With the study of adsorption in HSE06 (starting from r2SCAN's structures), we obtain for a (101)-oriented surface of CsIn<sub>3</sub>O<sub>5</sub> [Pnma] a NH<sub>3</sub> adsorption energy (HSE06) of -0.60 eV.